Simulation summary

According to HSE06 on r2SCAN geometries, an In atom (bonded to 5 O at 2.06 to 2.27 Å) in low-density amorphous InGaZnO<sub>4</sub> (5.24 g/cm³) (melt-quench model no. 8, without defects) (remark: such values missed their lab check, which had only other elements; a learned potential made the glass) has a QCC C_Q for In-115 of -197 MHz.